With PBE0-D3(BJ)/SMD//B3LYP-D4, we obtain for the wet-etch step in which aqueous HF2⁻ and NH4⁺ together break the Hf-O bond of the HfO2 model Hf(OH)3-OHf(OH)3 (3 further explicit waters, etchant at 1 mol/L, its parts already together, a path on which the metal first binds the new group) (remark: this method missed its lab check; the change with temperature is unreliable; the metal has fewer neighbors than in many solids, so may react far more easily than its film; the metal may hold too few waters; ωB97M-V's barriers on metals are below measured ones; forms with a further bridge, which can be much lower, were left out) a log10 of the Eyring rate per bond in s⁻¹ (80 °C, 1 mol/L of preassociated etchant) of 1.9.
With HSE06 on r²SCAN geometries, we obtain for a Ga atom (bonded to 5 O; 2.54 Å from the defect) at an O vacancy holding two H (charge +2; as one H on metal and a hydroxyl; the missing O was bonded to 3 In and 1 Zn; nearest metals In at 2.0 Å, In at 2.3 Å, In at 2.4 Å, Zn at 2.4 Å and Zn at 3.0 Å) in amorphous-phase InGaZnO4 (remark: such values missed their lab check; a learned potential made the glass) a quadrupole coupling C_Q of ⁷¹Ga of 9.6 MHz.
With RPBE//rev-vdW-DF2, we obtain for the reaction Sc(CH3NC(CH3)NCH2)(Me-amd)2* → Sc(Me-amd)2* + CH3NC(CH3)NCH2* on Sc/Si-terminated ScSi(010) (axes c < a < b) (Me-amd: N,N'-dimethylacetamidinate) (remark: the program warned about an electronic state) an activation barrier from the adsorbed reactant of 0.88 eV.
Calculations on the reaction Mo(N(CH3)2)2* + H* → Mo(N(CH3)2)* + HN(CH3)2* on Mo(110) with RPBE//rev-vdW-DF2 (remark: the saddle is only one stage's, and another may be higher; DFT didn't follow the whole path) yield an activation barrier from the separately adsorbed reactants of 1.55 eV.
Calculations on the reaction PhEt* → cyclo[C(CH2CH2)CHCHCHCHCH]* + H* on Ru(10-15) (PhEt: ethylbenzene) with harmonic transition-state theory on RPBE//rev-vdW-DF2 yield a log10 of the forward rate constant in s⁻¹ (200 °C) of 8.9, a log10 of the forward rate constant in s⁻¹ (300 °C) of 9.5, a log10 of the forward rate constant in s⁻¹ (400 °C) of 9.9, a log10 of the backward rate constant in s⁻¹ (300 °C, per site at unit coverages) of 6.5 and a log10 of the reaction probability per collision from the gas (300 °C) of -2.2.
With DFT-PBEsol, we obtain for perovskite SrTiO3 with 3 La for Sr and 3 Al for Ti in 8 formula units (one quasi-random cell, stress-free, space group P1, pseudocubic axes a ≤ b ≤ c) (remark: not checked against measurements; omits the quantum motion that keeps real SrTiO3 non-polar; includes local shifts around the defects) a mean polar displacement of Ti along a of 0.002 Å, a mean polar displacement of Ti along b of 0.003 Å, a mean polar displacement of Ti along c of 0.016 Å and an ionic polarization from formal charges of 0.8 μC/cm².
Calculations on a C atom (bonded to 3 H and Al; one of 2 alike) of intact adsorbed AlMe2(OiPr) on Si(100)-(2×1), with one OH and one H on each dimer, and every OH on the same side of the row (coverage 0.85 per nm²) with r²SCAN on r²SCAN+rVV10 geometries yield a Bader charge of C (ground state) of -0.67 e, a Bader charge of C (with the core hole, counting its charge) of -1.36 e, an adsorbate's gain of Bader electrons with the core hole (which overstates the charge transfer) of 0.09 and a range of the initial-state C 1s shifts over the like atoms (highest less lowest) of 0.12 eV.
Calculations on a free-standing (111) slab of polar orthorhombic (Pca21) Hf0.5Zr0.5O2 with 8 cation layers (polar axis c, Hf and Zr in alternate planes, with 4 × (O replaced by 2 F) on each face per 45 Å² cell) with r²SCAN+rVV10 (remark: not checked against measurements; the k-mesh can miss a band edge) yield an electron affinity (from the bulk band edge, polarization's positive face) of 3.25 eV and an electron affinity (from the bulk band edge, polarization's negative face) of 6.06 eV.
Calculations on H3PO4-promoted Si–N hydrolysis of the silicon nitride model cluster Si(NHSiH3)2(NH2)-NH2 in water (3 further explicit waters, etchant at 1 mol/L, associative path) with ωB97M-V/SMD//B3LYP-D4 (remark: this method missed its lab check; ωB97M-V's Si-N barriers are far below those from measured etch rates) yield a gas-phase electronic part of the Gibbs energy barrier at 25 °C of 182.9 kJ/mol, a continuum solvation part of the Gibbs energy barrier at 25 °C of -97.7 kJ/mol, a zero-point part of the Gibbs energy barrier at 25 °C of -7.8 kJ/mol, a thermal enthalpy part of the Gibbs energy barrier at 25 °C of 0.9 kJ/mol and an entropic (-TΔS) part of the Gibbs energy barrier at 25 °C of -6.2 kJ/mol.
With HSE06 on r²SCAN+rVV10 geometries, we obtain for P21/c ZrO2 with 6.25% of the cations replaced by Lu and 6.25% by Ta (stress-free, one quasi-random Zr28Lu2Ta2O64 cell) (remark: not checked against measurements) a calculated band gap (counting any defect levels) of 5.10 eV.
With binary-encounter-Bethe (BEB) theory on Hartree-Fock orbitals with an ωB97M-V threshold, we obtain for gaseous CoCp(N2) (name: (cyclopentadienyl)(dinitrogen)cobalt) (remark: not checked against measurements; Hartree-Fock's electronic state may differ from DFT's) a total electron-impact ionization cross section at 50 eV of 15.2 Å², a total electron-impact ionization cross section at 70 eV of 16.5 Å², a total electron-impact ionization cross section at 100 eV of 16.6 Å², a total electron-impact ionization cross section at 200 eV of 14.0 Å², a total electron-impact ionization cross section at 500 eV of 8.70 Å² and a total electron-impact ionization cross section at 1000 eV of 5.43 Å².
With HSE06 on r²SCAN geometries, we obtain for a Ga atom (bonded to 4 O; 2.35 Å from the defect) at interstitial H (charge +1; as a hydroxyl; nearest metals Ga at 2.3 Å, In at 2.4 Å, Ga at 2.5 Å, Ga at 2.8 Å and In at 3.0 Å) in amorphous In-Ga-Zn-O (In:Ga:Zn = 2:1:1) (remark: such values missed their lab check; a learned potential made the glass) a quadrupole coupling C_Q of ⁷¹Ga of -15.7 MHz.
Calculations on the reaction N-H* + MoCl5 → N-MoCl4* + HCl at a full inhibitor layer of dichlorodimethylsilane (bound by SiMe2Cl2 + H* → SiC2H6Cl* + HCl; 2.6 per nm²) on amorphous Si3N4 with 4.3 NH2 and 4.3 NH per nm² (1.16 nm² cell) with r²SCAN+rVV10 (remark: not checked against measurements; from a constrained structure, not a true saddle; its edge-sharing tetrahedra may be unusually reactive; its electronic state is in doubt; one patch of a glass that a learned potential made; the slab has a lower form) yield an activation barrier (from the adsorbed state) of 0.80 eV.
Calculations on wurtzite GaN with Si on 18.8% of the cation sites and compensating vacancies on 6.25% of the cation sites (stress-free, one quasi-random Ga36Si9N48 cell) with DFT (LDA) (remark: the same calculation in HSE06 missed its lab check) yield a calculated band gap (counting any defect levels) of 1.85 eV.
With rev-vdW-DF2//r²SCAN+rVV10, we obtain for HBr adsorbed on bare In0.5Ga0.5As(110) (coverage 0.69 per nm², reacted: split into Br (on In) and H (on As), 1 Br-H bond opened) (remark: the same calculation in r2SCAN+rVV10 missed its lab check; the alloy is an ordered stand-in; other products may be lower) a reactive adsorption energy from the gas (negative if exothermic) of -1.17 eV.
Calculations on a Si dangling bond (backed by two Si and one O) near the interface of HfO2/SiO2 on Si(001) (0.6 Å into the Si from interface 1, the upper (001) face of Si against SiO2, total charge 0, reaction: Si• + NH3 → Si-NH2 + H) with HISS (remark: one path at one site in one model; the bonds that change differ from those named; the released atom ends up bonded, not free; may include a change elsewhere in the stack; the products have a lower arrangement; not checked against measurements) yield an energy of the final state relative to the neutral dangling bond alone and NH3 in the gas of -0.31 eV.
With transition-state theory on ωB97M-V//r²SCAN+rVV10, we obtain for the reaction OH* + SiMe3(NHSiMe3) → hmds* + H2O (SiMe3(NHSiMe3) = hexamethyldisilazane) on non-crystalline HfO2 with 6.7 surface OH groups per square nanometer (1.19 nm² cell, gas at 10 Pa) (remark: r2SCAN+rVV10 missed its lab check on sticking probabilities; one patch of a glass that a learned potential made; with estimated vibrations) a log10 of the net rate per site in s⁻¹, ignoring competing reactions (150 °C) of -9.0, a log10 of the net rate per site in s⁻¹, ignoring competing reactions (250 °C) of -7.6, a log10 of the net rate per site in s⁻¹, ignoring competing reactions (350 °C) of -6.6 and a log10 of the net rate per site in s⁻¹, ignoring competing reactions (450 °C) of -5.9.
With PBE0-D3(BJ), we obtain for gaseous SiCl3(OSiMe3) a shortest Si-Cl distance (centre to ligand) of 2.025 Å, a longest Si-Cl distance (centre to ligand) of 2.038 Å, a Si-O distance (centre to ligand) of 1.590 Å, an intrinsic atomic orbital charge on the central Si of 1.33 e and a Bader charge on the central Si of 3.07 e.
With ωB97X-D3(BJ), we obtain for the transition state of the gas-phase protolysis Zn(C2H5)2 + HN(CH3)2 → Zn(N(CH3)2)(C2H5) + C2H6 (singlet path) a magnitude of the imaginary frequency of 1576 cm-1, a Zn-H distance (additional bond between the two reactants) of 1.87 Å, a Zn-H Mayer bond order (additional bond between the two reactants) of 0.15 and a total Hirshfeld charge on the first reactant's atoms of 0.06 e.
With BEEF-vdW on rev-vdW-DF2 geometries, we obtain for an ordered monolayer of the alkyne C8H6 (R-C≡CH → RCC* + ½ H2, R = phenyl) on bare Cu(111) (4.55 molecules per nm², 2 per cell) (remark: this kind of calculation missed its lab check; such changes were mostly too negative) a change in work function on coating of -1.64 eV.
With r²SCAN+rVV10, we obtain for polar orthorhombic (Pca21) ZrO2 with Ce on 6.25% of the cation sites ((111) film at +2% biaxial strain, one quasi-random Zr30Ce2O64 cell, lowest unconstrained path found for polarization reversal in 32 formula units) a volume per cation site (at the transition state) of 34.92 Å³ and a calculated band gap (at the transition state) of 2.54 eV.
Calculations on interstitial F in amorphous In-Ga-Zn oxide (In:Ga:Zn = 2:1:3) (at a site where it rests at charge -1 as a fluoride ion, with F bonded to Ga at 1.89 Å, Ga at 2.12 Å, Fermi level at the conduction band minimum, against ½F2) with DFT-HSE06 (remark: a learned potential made the glass; not checked against measurements; one site in one model) yield a formation energy (charge -1) of -2.95 eV.
Calculations on Be-for-Al substitution at the (10-10) 180° domain wall of wurtzite-structure AlN (the zigzag inversion boundary IDB*, charge -1, one defect per 93 Å² of wall, wall moving held flat) with HSE06 on r²SCAN+rVV10 geometries (remark: not checked against measurements) yield a barrier for the same area of wall without the defect of 3.071 eV.
Calculations on titanium at the coincidence-lattice interface between Ru(0001) and the Ta-terminated (0001) face of WC-type TaN (one solute atom per 1.01 nm², matched at 16:13 surface cells, rotated by 13.9°, TaN strained by 2.2% and 2.2%) with DFT-r2SCAN (remark: not checked against measurements; an idealized interface, with no sites tried inside the TaN; the host has moments that may be an artifact; the conductor would break within itself first) yield a free-surface segregation energy from a substitutional site in bulk Ru (negative if bound) (solute on the Ru fracture surface) of -0.60 eV.
Calculations on a Ga atom (neighbours O at 1.83, 1.86 and 1.91 Å; nearest metal Ga at 3.06 Å; 1.82 Å from the defect) with the most spin in its sphere at an O vacancy (charge +1; the missing O was bonded to 3 Ga; nearest metals Ga at 1.8 Å, Ga at 2.1 Å, Ga at 3.0 Å, Ga at 3.2 Å and Ga at 3.3 Å) in amorphous Ga2O3 with HSE06 on r²SCAN geometries (remark: not checked against measurements; a learned potential made the glass; this method's Ga and In couplings were 30 to 70% too small in two measured radicals; the isotropic part lacks core polarization; this form is never the stable one in HSE06) yield an isotropic ⁶⁹Ga hyperfine coupling of 3434 MHz, a principal ⁶⁹Ga hyperfine value (smallest in size) of 3347 MHz, a principal ⁶⁹Ga hyperfine value (middle in size) of 3349 MHz and a principal ⁶⁹Ga hyperfine value (largest in size) of 3604 MHz.
With a mean-field microkinetic model on rev-vdW-DF2 (worse than guessing on published processes), we obtain for thermal ALD of TiSi2 on silicon-terminated TiSi2(111) (C54 structure) with TiI4 as the precursor followed by SiH3CH3 as the co-reactant (doses: 10 Pa for 2 s then 100 Pa for 10 s, with 5 s purges) (remark: this model missed its lab check; saturation is unsure, as dense layers rebuild the surface; no growth of TiSi2, with solid TiC favoured; that may be false, as this functional puts deposition too far uphill) a net Si growth per cycle (100 °C) of 0.00 atoms/nm² and a net Ti growth per cycle (100 °C) of 0.00 atoms/nm².
Calculations on the gas-phase dissociative electron attachment e⁻ + GaCl2(OSiMe3) → GaCl(OSiMe3) + Cl⁻ with PBE0-D3(BJ)//ωB97X-D3(BJ) (remark: not checked against measurements) yield a thermochemical threshold energy at 0 K of 0.65 eV.
Calculations on a regular Si-Si bond with added H (charge -1; 0.5 Å into the Si from the interface; nearest its centre are Si at 0.7 Å, O at 1.2 Å and O at 1.9 Å) in a stack of Si(001)–SiO2 interface model 3 with PBEsol on HSE06 geometries (remark: atoms' shifts narrowly missed their lab check; one small model of the interface; the passivant doesn't stay bonded at the defect; the named bond stays whole, and another breaks) yield an initial-state Si 2p binding-energy shift caused by the defect (one atom 4.5 Å from the defect's centre, the higher in value of 2 sorts there) of -0.18 eV, an initial-state O 1s binding-energy shift caused by the defect (one atom 5.1 Å from the defect's centre) of -0.48 eV, an initial-state O 1s binding-energy shift caused by the defect (one atom 5.3 Å from the defect's centre) of -0.40 eV, an initial-state O 1s binding-energy shift caused by the defect (one atom 5.4 Å from the defect's centre) of -0.80 eV, an initial-state Si 2p binding-energy shift caused by the defect (one atom 6.0 Å from the defect's centre) of -0.26 eV and an initial-state O 1s binding-energy shift caused by the defect (one atom 6.2 Å from the defect's centre) of -0.17 eV.
With ωB97M-V/C-PCM//B3LYP-D4, we obtain for OH⁻-mediated Si–O bond scission in the SiO2 model cluster Si(OH)2F-OSi(OH)3 in water (no further explicit waters, etchant at 1 mol/L, associative path) (remark: this method missed its lab check; the change with temperature is unreliable; with so few waters the separated reactants lie too high, so the etchant seems too reactive) a log10 of the Eyring rate per bond in s⁻¹ (80 °C, 1 mol/L of etchant) of 7.2.
With DFT-r2SCAN, we obtain for N trapped at a vacancy of Ru in RuAl [Pm-3m] (N next to 2 Al and 3 Ru, including the vacancy's formation, N taken from N2 gas, removed Ru referred to the pure element) (remark: not checked against measurements) a solution energy (without zero-point energy) of 1.91 eV and a solution energy (with zero-point energy) of 1.95 eV.
Calculations on wurtzite Al0.67Sc0.33N with 8.33% B on the cation sublattice ((0001) film at +2% biaxial strain, one quasi-random Al28Sc16B4N48 cell) with DFT (LDA) (remark: the same calculation in r2SCAN+rVV10 missed its lab check) yield an electromechanical coupling kt² of 34.6 %.
With ωB97M-V//ωB97X-D3(BJ), we obtain for the gas-phase dissociation Hf(NH2)2(NMe2)2⁺ → Hf(NH2)(NMe2)2 + NH2⁺ (remark: not checked against measurements) a dissociation energy at 0 K of 8.67 eV.